Computed values

compound  symmetry  case  functional  remark  result  observed
Cs4TiGeCl12  R-3m, No. 166  -  DFT-PBE  -  single-crystal elastic constant C33 15.37 GPa; single-crystal elastic constant C44 4.00 GPa; ν_VRH 0.285; longitudinal sound velocity vl (polycrystalline) 2.194 km/s; isotropic aggregate VS 1.203 km/s; elastic Debye temperature θD 124.4 K  -
EuAl2Si2  P-3m1, No. 164  +1.5% [0001] uniaxial strain  DFT-PBE  -  ⟨ε⊥⟩ -0.281 %  -
AlBNP  P3m1  on the lattice of GaBNP  PET-OMat-S (machine-learned potential)  without LO-TO splitting  highest optical phonon frequency at Γ 816 cm-1  -
AlGaCO  R3m, No. 160  pressurized to 5 GPa  DFT (r2SCAN)  -  volume 11.5 Å3/atom  -
Ag  -  +3% [110] uniaxial strain  DFT-PBEsol  -  calculated band gap 0.00 eV  unstrained Ag (Fm-3m): band gap 0 eV (a metal, no gap)
K2CrO4  Cmcm, No. 63  -  DFT-PBEsol  -  compression modulus 30 GPa  K2CrO4 (Pnma): bulk modulus 26 GPa
NbMoO4  Pmn21, No. 31  -  PET-MAD-S 1.6 (machine-learned potential)  -  compression modulus 223 GPa  -
In2GaAlS6  P-6m2, No. 187  pressurized to 1 GPa  revPBE+D3(BJ)  -  electron band mass 0.11 m_e  -